First-principles data

At the DFT-r2SCAN level, vacant O site in low-density amorphous InGaZnO4 (mass density 5.24 g/cm³) (168-atom supercell, sample 2, EF at the CBM, referenced to ½O2) (remark: a learned potential made the glass; not checked against measurements) shows a formation energy at the most stable site (charge +2) of 2.12 eV and a formation energy at the most stable site (charge 0) of 2.45 eV.